First-principles data

Q: What does DFT (r2SCAN) give for Si at the Σ19 (331) symmetric tilt boundary about the [11̄0] axis in fcc Cu (area per solute atom of 1.11 nm²) (remark: this method missed its lab check)?
A: The E_seg at the most favorable segregation site, relative to a substitutional site in bulk Cu (negative if bound) is -0.21 eV.

Q: What does RPBE on r2SCAN geometries give for amorphous Ru₇₀Ta₃₀ with one added Ge atom (relaxed from the largest voids, site-averaged) (remark: not checked against measurements; a learned potential made the glass; other atoms move most in some hops)?
A: The solution energy at the saddle point of the lowest-barrier hop, relative to bulk Ge is 0.80 eV.

Task: estimate the HISS result for Bi on the Al site in rhombohedral perovskite lanthanum aluminium oxide (net spin 1 μB at charge +1 and 0 μB at charge 0) (remark: one charge is never the lowest (negative U)).
Answer: configuration coordinate displacement ΔQ for the +1/0 transition 4.34 amu^½ Å and maximum ionic displacement between the +1 and 0 charge states 0.36 Å

Task: estimate the ωB97M-V//ωB97X-D3(BJ) result for the reactant complex of the gas-phase protolysis HfI4 + PH3 → Hf(PH2)I3 + HI (singlet) (remark: not checked against measurements).
Answer: ΔH(298 K) relative to separated reactants -44.7 kJ/mol

Task: estimate the HSE06-D3(BJ)//r2SCAN+rVV10 result for a neutral Si atom on Ga's site in bare GaAs(110) with an in-plane strain of +3.0% (periodic surface cell, 1.44 nm²) (remark: r2SCAN+rVV10 missed its lab check; its electronic state is in doubt).
Answer: energy change on moving the atom from the sixth layer to the top layer -0.84 eV, segregation energy from the 6th to the 2nd atomic layer, negative if favorable -0.48 eV and segregation energy from the sixth to the fourth atomic layer, negative if favourable -0.18 eV

Q: What does rev-vdW-DF2 give for an adlayer of hfac on Al/Cu-terminated η2-CuAl(001) (axes b < c < a) (1.48 nm² cell, hfac: hexafluoroacetylacetonate) (remark: not checked against measurements; at best metastable in rev-vdW-DF2)?
A: The coverage-dependent average formation energy per adsorbate, θ = 0.7 nm⁻², relative to H₂O, CH₄, HF and H₂ in the gas phase is 6.69 eV and the coverage-dependent average formation energy per adsorbate, θ = 2.0 nm⁻², relative to H₂O, CH₄, HF and H₂ in the gas phase is 7.01 eV.

Q: What does r2SCAN on r2SCAN+rVV10 geometries give for a surface O atom (bonded to H and Si, and to Mg of the adsorbate; level with the adsorbate-free surface's top heavy atom; one of 2 alike) beside the adsorbed product of the step O-Mg(C5H5)* + O3 → O-Mg(C5H5O3)* (earlier: MgCp2 binds at O-H and loses Cp as CpH) on α-cristobalite SiO₂(101) surface with 4.9 single silanol groups per nm² (0.61 nm⁻² coverage) (remark: the product may have lower forms)?
A: The ground-state Bader charge of O is -1.52 e and the final-state partial charge on O from Bader analysis, including the charge of the core hole is -1.02 e.

Q: What does hybrid DFT (HSE06) give for interstitial C near the SiO₂/4H-SiC interfaces on both polar faces (model 3) (5.0 Å into the amorphous SiO2 from interface 2, the C face, (000-1), of 4H-SiC against SiO2, bonded to 1 O + 1 Si at charge +2, bonded to 1 O + 2 Si at charge -2, Fermi level at the VBM of 4H-SiC, against graphite) (remark: one site in one model; includes a wider rearrangement of the stack; the defect moves or rebonds away from this site; not checked against measurements)?
A: The ΔH_f (q = -2) is 12.29 eV.

Task: estimate the ωB97M(2) with measured sublimation enthalpies and rev-vdW-DF2's formation energy of the solid result for the reaction 5 Ti(CH3)2Cp2(g) + 6 Si2Cl6(g) + 20 H2(g) → Ti5Si3(s) + 9 SiCl4(g) + 30 C2H4(g) (remark: the same calculation in ωB97M-V missed its lab check).
Answer: 298 K reaction enthalpy 6.14 eV

Task: estimate the hybrid DFT (HSE06) result for Cr_Ti in anatase TiO₂ (M_tot = 2 μ_B at q = 0, M_tot = 3 μ_B at q = -1) (remark: such values missed their lab check).
Answer: relaxation energy in charge state 0, from the equilibrium geometry of charge state -1 1.03 eV, HR factor, q = 0, starting at the q = -1 geometry 18, ħΩ (charge 0, 0/-1 configuration coordinate) 51 meV, relaxation energy in charge state -1, from the equilibrium geometry of charge state 0 1.17 eV, HR factor, q = -1, starting at the q = 0 geometry 22 and ħΩ (charge -1, 0/-1 configuration coordinate) 48 meV

Task: estimate the ωB97X-D3(BJ) result for the product complex of the gas-phase protolysis NiCp2 + CH3CH2OH → Ni(CH3CH2O)Cp + CpH (triplet).
Answer: Ni–C separation for the bond that undergoes scission in the reaction 2.52 Å, Ni–C Mayer BO (bond cleaved in the reaction) 0.39, H–O separation for the bond that undergoes scission in the reaction 5.02 Å, H–O Mayer BO (bond cleaved in the reaction) 0.00, Ni-O bond distance (bond that forms during the reaction) 1.81 Å and Mayer bond index of the Ni-O bond that the reaction creates 0.88

Task: estimate the rev-vdW-DF2 result for the formation of SiH₂Cl* and Cl* from SiH₂Cl₂* on the Co/Si-terminated CoSi(100) slab with CH₂CHCH₂ preadsorbed at a surface density of 3.4 nm⁻² (cell cross-section 1.17 nm^2) (remark: not checked against measurements; the layer rearranges into a higher form than its reference, and a lower one may exist; an adsorbed state may be short-lived; it may split as it lands).
Answer: reaction energy at infinite separation of the adsorbed species -0.48 eV

Task: estimate the HISS result for N_O near the a-HfO₂/a-InGaZn₄O₇ interface (2.9 Å deep in the a-InGaZn₄O₇ layer measured from interface 2, bonded to 1 Ga and 3 Zn) (remark: one site in one model; includes a wider rearrangement of the stack; not converged with the cell's size; its depth differs with its charge; the same calculation in HSE06 missed its lab check).
Answer: U_eff (q = +4) 1.21 eV, U_eff (q = +3) 0.58 eV, U_eff (q = +2) -0.41 eV, U_eff (q = +1) -0.03 eV and U_eff (q = 0) -0.39 eV

Task: estimate the harmonic transition-state theory on optB88-vdW//rev-vdW-DF2 result for the reaction Ru(C6H6)(chd)* + O* → Ru(cyclo[CCHCHCHCHCH])(chd)* + OH* on Ru(10-15) precovered with 5.9 O per nm² (1.69 nm² cell, chd: 1,3-cyclohexadiene) (remark: the same calculation in rev-vdW-DF2 missed its lab check on clean surfaces' barriers; the layer rearranges into a higher form than its reference, and a lower one may exist; an adsorbate's ring lies on the surface, and has nearly left its metal; the search may have missed a lower arrangement of the layer; may be too fast, as any rise to the separated fragments isn't counted).
Answer: log10 k_fwd (s⁻¹ per site, unit coverages) at 200 °C 0.4, log10 k_fwd (s⁻¹ per site, unit coverages) at 300 °C 2.6 and log10 k_fwd (s⁻¹ per site, unit coverages) at 400 °C 4.2

Q: What does TASK give for a V_O–H complex near the o-Hf₀.₅Zr₀.₅O₂(100)/a-SiO₂ interface (a-SiO₂ side of interface 1, d = 1.9 Å) (remark: one site in one model; shallow levels aren't counted; the passivant doesn't stay bonded at the defect; a nearby site is lower; a lower state of another sort isn't counted)?
A: The favoured charge state with the Fermi level at the valence band edge of orthorhombic Hf₀.₅Zr₀.₅O₂ is 3 e and the lowest-energy charge state with the Fermi level at the conduction-band minimum of orthorhombic Hf₀.₅Zr₀.₅O₂ is -1 e.

Q: What does DFT (r2SCAN) give for a Si dangling bond (backed by two Si and one Ge, a centre of the Pb family) near the interface of SiO₂ on Si₀.₅Ge₀.₅(001) coherently strained to Si (0.9 Å into the Si0.5Ge0.5 from interface 1, total charge 0, reaction: Si-H + H′2 → Si-H′ + HH′) (remark: one path at one site in one model; the same calculation in HSE06 missed its lab check)?
A: The forward activation energy is 2.48 eV.

Q: What does r2SCAN with semicore states give for a Ga atom (bonded to 4 O at 1.77 to 1.91 Å) in amorphous Ga-Zn oxide (Ga:Zn = 1:1) (defect-free, quenched sample 8) (remark: such values missed their lab check; a learned potential made the glass)?
A: The ⁷¹Ga quadrupole coupling constant (C_Q) is -19.2 MHz.

Task: estimate the r2SCAN+rVV10 result for polar orthorhombic HfO₂ (space group 29) with a cation-site Ti fraction of 12.5% ((111) thin film, +2% epitaxial strain, one Hf₂₈Ti₄O₆₄ SQS supercell, lowest unconstrained path found for ferroelectric switching of 32 f.u.) (remark: not checked against measurements; the saddle is unconfirmed).
Answer: ferroelectric switching energy barrier 23.8 meV per formula unit

Task: estimate the r2SCAN+rVV10 result for the reaction Sb(CH3)3(g) → Sb(CH3)2* + CH3* (dissociative adsorption; Sb(CH3)2 goes to the As atom and CH3 to the Ga atom) at two top atoms that face each other across a trough (bare Ga and bare As) on bare GaAs(110) surface (periodic surface cell, 1.35 nm²).
Answer: product-state bond length of the newly formed Sb–As bond 2.65 Å and product-state bond length of the newly formed C–Ga bond 1.97 Å

Task: estimate the transition-state theory on r2SCAN+rVV10 result for the reaction W-O + H2O → W-OH + H-O of one molecule with one W-O bond in amorphous phase of WO₃ (one typical bond, r = 1.83 Å, θ(W–O–W) = 112°, nearest neighbors of attacked W: 6 O, of leaving O: 2 W) (remark: not checked against measurements; a learned potential made the glass; other bonds change too; its cells are open ones, with large voids; may be several orders of magnitude too high; the search is unsure in glasses with a metal; includes the molecule's move from another atom, where it may react more easily; the attacked bond doesn't fully break; no tunnelling or back reaction).
Answer: log10 rate coefficient (s⁻¹, molecule already at the bond, 25 °C) -13.8

Q: What does LAK on r2SCAN geometries give for a Ga atom (bonded to 5 O; to 4 O without the defect; 3.81 Å from the defect) at an O vacancy (charge 0; the missing O was bonded to 3 Ga; nearest metals Ga at 1.4 Å, Ga at 1.9 Å, Ga at 2.7 Å, Zn at 3.2 Å and Ga at 3.5 Å) in a-GaZnO (Ga:Zn = 2:1) (remark: such values missed their lab check; a learned potential made the glass)?
A: The ⁷¹Ga quadrupole coupling constant (C_Q) is 8.5 MHz.

Task: estimate the HISS result for Fe_Ga–Vac_N in wurtzite GaN (M_tot = 4 μ_B at q = +2, M_tot = 5 μ_B at q = +1) (remark: such barriers missed their lab check, and real ones can be far lower).
Answer: classical electron trapping barrier from configuration-coordinate potential energy curves, defect charge +2 before capture 0.76 eV, Marcus-theory energy barrier to electron capture, initial charge +2 0.48 eV and Marcus hole-capture barrier, q = +1 0.02 eV

Task: estimate the DFT (r2SCAN) result for Clᵢ diffusion in ZrSi₂ (No. 63) (equilibrium configuration Cl replacing Si (host Si ejected), highest transition state on the [100] path, 2 Zr and 8 Si nearest neighbours, Si sublattice displaced off ideal sites).
Answer: energy quantum of the softest of the three localised chlorine vibrations with the host held fixed 14 meV, ħω_2 of Cl in the frozen host (ω_1 ≤ ω_2 ≤ ω_3) 22 meV and energy of the highest of the three local vibrational modes of Cl in a frozen host lattice 40 meV

Task: estimate the PBE0-D3(BJ)//ωB97X-D3(BJ) result for the reactant-side complex of the gas-phase abstraction Mo(N(CH₃)₂)4 + CH₃ = Mo(CH₃NCH₂)(N(CH₃)₂)3 + CH₄ (doublet state) (remark: not checked against measurements).
Answer: ΔH(298 K) relative to separated reactants -106.7 kJ/mol